DFT results

HSE06 gives Fe₂BiScO₆ (space group R3, No. 146) (spins ferromagnetic) a largest on-site spin moment of 3.975 Bohr magnetons.